Computed values

With r²SCAN, we obtain for tetragonal Nb$_{4}$CaO$_{6}$ (P4/mmm, #123) a formation energy of -2.58 eV/atom.

With r²SCAN, we obtain for monoclinic CrY$_{2}$Tl$_{3}$S$_{6}$ (C2/m, #12) a formation energy of -1.39 eV/atom.

Calculations on monoclinic AlAu$_{4}$Mg (C2/m, #12) with r²SCAN yield a formation energy of -0.41 eV/atom.

Calculations on monoclinic V$_{12}$BaS$_{16}$ (Cm, #8) with r²SCAN yield a formation energy of -1.38 eV/atom.

With r²SCAN, we obtain for orthorhombic Al$_{9}$Ni$_{4}$Y$_{11}$ (Cmmm, #65) a formation energy of -0.50 eV/atom.

Calculations on tetragonal IrRuSr$_{2}$Si$_{2}$ (P$\bar{4}$m2, #115) with r²SCAN yield a formation energy of -0.75 eV/atom.

Calculations on monoclinic Ga$_{2}$Ca$_{3}$Si$_{4}$ (C2/m, #12) with r²SCAN yield a formation energy of -0.47 eV/atom.

Calculations on AuF2 (Cmce) with r2SCAN+rVV10 yield a formation energy of -0.97 eV/atom.